Calculated properties

With r2SCAN meta-GGA, we obtain for BiSnTaO6 (P-31c) a stiffness matrix element C11 of 282 GPa, a stiffness matrix element C12 of 136 GPa, a stiffness matrix element C13 of 101 GPa, a stiffness matrix element C33 of 156 GPa, a stiffness matrix element C44 of 70.0 GPa and a stiffness matrix element C15 of 19.4 GPa.
With r2SCAN meta-GGA, we obtain for MnPt5Zn6 (Cmmm) a stiffness matrix element C44 of 78.5 GPa, a stiffness matrix element C55 of 86.7 GPa and a stiffness matrix element C66 of 98.3 GPa.
With r2SCAN meta-GGA, we obtain for CuMo2SbO8 (C2/c) a stiffness matrix element C44 of 32.7 GPa, a stiffness matrix element C55 of 35.9 GPa, a stiffness matrix element C66 of 41.9 GPa, a stiffness matrix element C15 of -0.4 GPa, a stiffness matrix element C25 of -23.3 GPa and a stiffness matrix element C35 of -10.8 GPa.
Calculations on Ta2VMo6 (C2/m) with r2SCAN meta-GGA yield a stiffness matrix element C11 of 364 GPa, a stiffness matrix element C12 of 183 GPa, a stiffness matrix element C13 of 200 GPa, a stiffness matrix element C22 of 382 GPa, a stiffness matrix element C23 of 188 GPa and a stiffness matrix element C33 of 363 GPa.